HfF4(100) with one added HfF4 unit, ligand transfer F* + SiHCl(CH3)2 → Cl* + SiHF(CH3)2, which hands Cl to the added Hf atom (originally bonded to 6 F), 1.52 nm² cell by ωB97M-V//r2SCAN+rVV10 (remark: not checked against measurements) => energy of the lowest-energy bound state located relative to the separated reactants -1.28 eV, energy change from the most tightly bound state found to the separated products 1.14 eV